Simulation summary

r2SCAN+rVV10 run on RaHfS3 in #221 finished: VB1–VB2 splitting = 0.00 eV
r2SCAN meta-GGA run on double perovskite Ca2MgTeO6 finished: VB1–VB2 splitting = 0.00 eV